Task: estimate the r2SCAN+rVV10 result for a slab model of the monoclinic HfO$_2$ ($\bar{1}$11) surface (P21/c, free-standing, 6 cation layers) (with 2 H2O taken up on each face, doped with 2 Gd for Hf and 1 O vacancy per 44 Å² cell, dopants in the middle layers) (remark: not checked against measurements).
Answer: average effective coordination number of Gd 6.45, average Gd bond length 2.284 angstrom, mean Gd Bader charge 2.11 e, shortest interatomic distance d(Gd–Gd) 3.57 angstrom, minimum Gd–oxygen vacancy separation 1.88 angstrom and avg. bond-vector change (far from dopants) 0.05 angstrom

Task: estimate the harmonic transition-state theory on optB88-vdW//rev-vdW-DF2 result for WOCl$_4$* → WCl$_4$* + O* on the Si-terminated tetragonal WSi$_2$(112) surface with 3.2 N(CH$_3$)$_2$/nm² preadsorbed (1.24 nm² cell) (remark: the same calculation in rev-vdW-DF2 missed its lab check on clean surfaces' barriers; the barrier may be far too high, as the path may not begin at the reactant's lowest pose; the surface itself rearranges; the path may rise further; any barrier to entering the layer is left out; only an estimate, as no saddle converged; may be too fast, as any rise to the separated fragments isn't counted).
Answer: log10 of the reactive sticking coefficient at 300 °C, neglecting site blocking by the layer 0.0

Task: estimate the DFT (r2SCAN) result for the $\mathrm{Si_{Ga}}$–$\mathrm{Ca_{Ga}}$ pair in α-gallium nitride (in its lowest form at each charge) (remark: not checked against measurements).
Answer: minimum principal component of the elastic dipole tensor for q = 0 (positive = expansive) 2.8 eV, intermediate eigenvalue of the elastic dipole tensor in charge state 0 (positive for lattice expansion) 6.4 eV and largest principal value of the elastic dipole tensor in charge state 0 (positive for lattice expansion) 10.5 eV

Q: What does optB88-vdW//rev-vdW-DF2 give for the reaction Rh(C2H4)2(acac)* → Rh(CH3C(O)CHC(CH2)O)(C2H4)2* + H* on Rh(111) precovered with 15.9 Zn per nm² (1.57 nm² cell, acac: acetylacetonate) (remark: the same calculation in rev-vdW-DF2 missed its lab check on clean surfaces' barriers)?
A: The forward barrier E$_a$,fwd, referenced to the adsorbed reactant is 1.52 eV and the apparent activation energy relative to the gas-phase reactant is 0.50 eV.

Task: estimate the PBEsol on HSE06 geometries result for the $\mathrm{Zr_{Ga}}$–$\mathrm{Zn_{Ga}}$ pair in β-gallium oxide in C2/m, monoclinic (charge +1, spin 1/2, on the Ga site with 4 O at a mean 1.84 Å and the Ga site with 6 O at a mean 2.00 Å, about C1 symmetry, nucleus: Zr with 6 O at 1.97 to 2.21 Å, part of the defect, 4.67 Å from the atom with the most spin) (remark: the isotropic part lacks core polarization).
Answer: Zr-91 spin-dipolar hyperfine constant A$_{dip}$ (A∥ = A$_{iso}$ + 2A_dip) -0.20 MHz

Task: estimate the DFT (r2SCAN) result for H_i point defect near the interface of a-Y$_2$O$_3$ on a-SiO$_2$ (3.8 Å into the amorphous Y2O3 from interface 1, bonded to 1 O at charge +2, bonded to 3 Y at charge -1) (remark: one site in one model; the glass itself may hold the carrier; includes a wider rearrangement of the stack; a charge may be bound only by the small cell; its depth differs with its charge; the same calculation in HSE06 missed its lab check).
Answer: (+2/+1) charge transition level above the a-Y$_2$O$_3$ VBM 0.09 eV

Task: estimate the HSE06-D3(BJ)//r2SCAN+rVV10 result for the etch step (*Ge)GeF3 + HF(g) + NH3(g) → *GeH + GeF4(g) + NH3(g) (HF breaking the last Ge-Ge back bond, with NH3 as the proton's relay; once the site has reacted with 2 HF) on Ge(111), with one H on each top Ge atom (1.25 nm² cell) (remark: its k-points omit Γ, so the gap may be too wide; may include the relief of strain in an etched pit).
Answer: calculated thin-slab band gap including surface states after the reaction step and removal of any gaseous product 1.90 eV, vacuum-referenced energy of the slab's highest occupied state after reaction and desorption of any volatile product -4.87 eV and lowest unoccupied energy level of the slab relative to vacuum after the reaction step and removal of any gaseous product -2.97 eV

Task: estimate the HSE06 ΔSCF on r2SCAN+rVV10 geometries result for a C atom (in a molecule with no bond to the surface; bonded to 2 H, O and C; one of 3 alike) of intact adsorbed (3-aminopropyl)triethoxysilane on β-Si$_3$N$_4$(0001) (6.0 NH$_2$/nm², 6.0 NH/nm²) (coverage 0.67 per nm²) (remark: its lab check passed, but had no case like this).
Answer: C 1s binding energy (referenced to the vacuum level of the adsorbate-free surface, calibrated to one measured line) 291.13 eV

Q: What does DD-r2SCAN give for the $\mathrm{N_{O}}$ defect in anatase (titanium dioxide) (net spin 2 μB at charge +3 and 1 μB at charge +2, in a metastable form at charge +2) (remark: one charge is never the lowest (negative U); one vibration describes it poorly; such values missed their lab check)?
A: The Huang–Rhys factor for lattice relaxation after the charge-state change +2 → +3, evaluated in charge state +3 is 58, the ħΩ (charge +3, +3/+2 configuration coordinate) is 21 meV, the Huang–Rhys factor for lattice relaxation after the charge-state change +3 → +2, evaluated in charge state +2 is 42 and the ħΩ (charge +2, +3/+2 configuration coordinate) is 31 meV.

Q: What does hybrid DFT (HSE06) give for H interstitial (H_i) near the interface, m-ZrO$_2$(001) on a-SiO$_2$ (1.5 Å into the amorphous SiO2 from interface 1, bonded to 1 O at charge +1, bonded to 1 Si at charge -1, Fermi level at the VBM of monoclinic ZrO2, against H2 molecules) (remark: one site in one model; the H stays a proton, with its electrons on the stack's own atoms; not checked against measurements)?
A: The defect formation energy in charge state 0 is 1.26 eV.

Task: estimate the r2SCAN+rVV10 result for the etch step Cl2(g) → Cl (held as an anion, near the surface but with no covalent bond to it) + Cl (on the site's neighbour Ge and the site's own Si), with the surface's Ge-Si (the named bond) parted (the first reaction of Cl2 near the Si-Ge dimer bond of (*Ge)2(*GeCl)SiCl) on (100)-oriented Si$_{0.5}$Ge$_{0.5}$ with a 2×1 surface whose dimer atoms each carry one Cl (near the site: one Ge that starts bonded to Cl at 2.16, Si at 2.40, Si at 2.41 and Si at 2.46 Å, 1.22 nm² cell) (remark: one random arrangement of the alloy).
Answer: vibrational zero-point correction to ΔE‡ with respect to the pre-reaction adsorption complex 0.00 eV, zero-point vibrational energy (ZPVE) contribution to the transition state energy relative to isolated reactants 0.01 eV, zero-point energy term in the adsorption energy of the pre-reaction complex 0.01 eV and zero-point energy difference, product minus isolated reactants 0.03 eV

Q: What does rev-vdW-DF2 give for the reaction Al(Me-amd)I2* → Al(Me-amd)I* + I* on Al/Cu-terminated θ-CuAl2(101) (Me-amd: N,N'-dimethylacetamidinate) (remark: this method missed its lab check; the saddle has no imaginary mode on a rigid slab)?
A: The forward barrier E$_a$,fwd, referenced to the adsorbed reactant is 0.08 eV and the apparent activation energy relative to the gas-phase reactant is -1.66 eV.

Task: estimate the harmonic transition-state theory on rev-vdW-DF2 result for the reaction Ru(C6H6)(chd)* + O* → Ru(cyclo[CH2CHCHCHCHCH])(C6H6)* + OH* on Ru(10-15) precovered with 5.9 O per nm² (1.69 nm² cell, chd: 1,3-cyclohexadiene) (remark: this method missed its lab check on clean surfaces' barriers; the layer rearranges into a higher form than its reference, and a lower one may exist; an adsorbate's ring lies on the surface, and has nearly left its metal; the barrier may be far too high, as the path may not begin at the reactant's lowest pose; the search may have missed a lower arrangement of the layer; may be too fast, as any rise to the separated fragments isn't counted).
Answer: log10 of the forward rate constant in s⁻¹ at 200 °C, per site at unit coverages -3.9, log10 of the forward rate constant in s⁻¹ at 300 °C, per site at unit coverages -0.9 and log10 of the forward rate constant in s⁻¹ at 400 °C, per site at unit coverages 1.2

Task: estimate the DFT (r2SCAN) result for an In atom (neighbours O at 2.09, 2.09, 2.25 and 2.34 Å; H at 1.74 Å; nearest metal Zn at 3.03 Å; 1.74 Å from the defect) at two interstitial H from a split H2 (charge 0; as one H on metal and a hydroxyl; the metals nearest to either H are In at 1.7 Å, Zn at 2.4 Å, Zn at 2.4 Å, In at 2.8 Å and Zn at 3.4 Å) in amorphous InGaZnO4 of low density (4.75 g/cm³) (remark: such values missed their lab check, which had only other elements; a learned potential made the glass; the structure isn't a minimum in HSE06).
Answer: ¹¹⁵In quadrupolar coupling constant C_Q -368 MHz and asymmetry parameter η of the electric field gradient tensor 0.69

Task: estimate the r2SCAN+rVV10//rev-vdW-DF2 result for the reaction Ir(hfac)(CO)2* → Ir(CF3C(O)CC(CF3)O)(CO)2* + H* on Ir(211) precovered with 7.7 NH per nm² (1.82 nm² cell, hfac: hexafluoroacetylacetonate) (remark: the same calculation in rev-vdW-DF2 missed its lab check on clean surfaces' barriers; the barrier may be far too high, as the path may not begin at the reactant's lowest pose).
Answer: apparent activation energy relative to the gas-phase reactant -0.83 eV

Q: What does r2SCAN with a full core hole give for an O atom (of a hydroxyl; neighbours Ga at 2.00 Å (which has 5 O), In at 2.13 Å (5 O), In at 2.47 Å (5 O); H at 1.000 Å; 1.0 Å from the defect) at interstitial H (charge +1; as a hydroxyl; nearest metals Zn at 2.5 Å, Ga at 2.5 Å, Zn at 2.5 Å, In at 2.7 Å and In at 2.7 Å) in a-In–Ga–Zn–O with cation ratio In:Ga:Zn = 2:1:2 (1 eV broadening, energy scale calibrated to ZnO's measured peak) (remark: such values missed their lab check; a learned potential made the glass; includes a lasting rearrangement of the glass)?
A: The O K-edge XANES onset energy at σ = 0.25 Mb is 533.26 eV, the O K-edge XAS centroid (528–548 eV) is 539.82 eV, the 1st peak energy in O K-XANES (of 2 peaks) is 535.4 eV and the position of the 2nd of 2 oxygen K-edge absorption peaks is 539.5 eV.

Q: What does DFT (r2SCAN) give for the $\mathrm{V_{C}}$–$\mathrm{Be_{C}}$ pair in C (carbon) in Fd$\bar{3}$m, cubic (net spin 0 μB at charge 0 and 1 μB at charge -1) (remark: this method missed its lab check)?
A: The acceptor ionization energy (0/-) is 1.60 eV and the (0/-) charge transition level below the CBM is 2.75 eV.

Q: What does DD-r2SCAN give for the $\mathrm{Mg_{Si}}$–$\mathrm{C_{O}}$ pair in alpha-quartz silica (in its lowest form at each charge) (remark: depends on the cell's size; the supercell may bias an open shell's anisotropy; not checked against measurements)?
A: The lowest of the three principal elastic dipole components, charge +1, Fermi level pinned to the VBM (positive = lattice dilation) is -22.8 eV, the intermediate principal value of the elastic dipole tensor (positive = expansive) for charge state +1, Fermi level at the VBM is -14.0 eV and the largest elastic dipole eigenvalue at charge +1, Fermi energy at the valence-band maximum (positive if the lattice expands) is 13.7 eV.

Q: What does PBEsol at r2SCAN's lattice give for the $\mathrm{V_{As}}$–$\mathrm{Be_{Al}}$ pair in zinc-blende aluminum arsenide (charge 0, C3v symmetry)?
A: The average Be–As bond length (3 bonds of the defect Be, 64-site supercell, single k-point) is 2.208 angstrom.

Task: estimate the PBE0-D3(BJ)//ωB97X-D3(BJ) result for the gas-phase reaction Al(CH$_3$)ClF + HF → AlClF$_2$ + CH$_4$.
Answer: molar reaction enthalpy Δ$_r$H at T = 298 K -154.4 kJ/mol

Task: estimate the r2SCAN+rVV10 on rescaled rev-vdW-DF2 geometries result for migration of the N atom deeper into Al$_3$Ta at its Al-terminated (110) surface (the most weakly bound atom of an adsorbed layer of 4.3 N atoms/nm² (3 per cell), with the others left on the surface, from its most stable site up to 2.15 Å deep to that 2.15 to 5 Å deep) (remark: not checked against measurements).
Answer: overall energy barrier without zero-point correction 1.82 eV

Q: What does rev-vdW-DF2 give for the reaction WO(OH)Cl2* + H* → WOCl2* + H2O* on W(110) (remark: this method missed its lab check; the path's real top is probably higher; only an estimate, as no saddle converged; further bonds break past the saddle; the top lies below the separated reactants or products)?
A: The activation energy E$_a$ (reference: reactants adsorbed separately) is 1.18 eV.

Q: What does HISS give for Sr on Hf's site in HfO2 in Pca21 (net spin 1 μB at charge -1 and 0 μB at charge -2) (remark: one charge is never the lowest (negative U); such values missed their lab check)?
A: The luminescence band width at 0 K for capture of an electron by the defect with charge -1 is 0.65 eV.

Q: What does DD-RSH-CAM give for Mg on Sn's site in Zn2SnO4 in P4122 (remark: the host's gap may be too wide)?
A: The (0/2-) charge transition level above the VBM is 2.73 eV and the (0/2-) charge transition level below the CBM is 2.05 eV.